First-principles data

GeSi₁₃ [Cm], As_Si (site 7 of 7), 1 in 65 by r²SCAN+rVV10 => substitution energy 0.48 eV
Sr3InRhO6 [R-3c], Sn substituting for Rh, 1 in 4 by HSE06 hybrid DFT (remark: doubtful: it includes the strain energy of another functional's geometry) => substitution energy 1.03 eV
CaLaZn [I4mm], (100) surface, 5.4 Å film by r²SCAN+SOC => density of states within about 0.2 eV of the Fermi energy 0.777 states/eV per atom
AuAlGeSe4 [C2] by r²SCAN+D3(BJ) => conduction-band effective mass 0.16 m_e
Rh₆HfGe₃P [P6̄m2], Sn_Ge, 1 in 9 by TM => density of states within about 0.4 eV of the Fermi energy 0.469 states/eV per atom
GaPt₇Ca₂P₃ [F222] by r2SCAN meta-GGA => density of states within about 0.4 eV of the Fermi energy 0.317 states/eV per atom
NbTaSc₂O₈ [C2] by RS-DDH => computed largest gap near EF 5.374 eV, computed HOMO-LUMO gap 5.374 eV
AlMnNb₆ [Pm3̄], neutral Mn_Al, 32-atom cell by rMS-RPBEl => density of states within about 0.4 eV of the Fermi energy 0.829 states/eV per atom